Q: What does GGA-PBE give for Cs₂FeCdC₆N₆ (Fm3̄m)?
A: The unit-cell edge length a is 10.81 Å.

Q: What does GGA-PBEsol give for Mn substituting for Co (next to 2 Co, 6 Ni and 4 Pt) in Co3Pt2Ni3 (Pmmm) (1 in 12)?
A: The unit-cell edge length a is 3.597 Å, the unit-cell parameter b is 3.643 Å, the lattice parameter c is 7.195 Å, the average distance from the impurity site to the 12 nearest atoms is 2.579 Å and the change in average atomic volume is 0.563 %.